DFT results

Au2In2Sb (No. 156), under an applied pressure of 3 GPa
functional: HSEsol
calculated band gap: 0.00 eV